Computed values

formula	space group	case	theory	remark	result	experiment
Si2N2O	Cmc21	+3.6% biaxial strain in the (010) plane	GGA-PBEsol	-	longest center-to-vertex distance in the O coordination polyhedron 1.655 angstrom; strain along the (010) plane normal -1.841 %	-
Hf2ZrO6	P-3m1	-	AM05	-	calculated lowest direct bandgap 3.622 eV	-
GeO₈Si₂Sn	Immm	at 12 GPa	PBEsol+D3	-	directional harmonic mean hole mass ⟨1/m_h*⟩⁻¹ 1.268 mₑ	-
zinc blende AlP	F4̄3m	shear strain of +3.38% between the [110] and [001] directions	GGA-PBE	without LO-TO splitting	ω_max(Γ) 437 1/cm	unstrained AlP (F-43m): zone-centre TO phonon = 54.6 meV (300 K)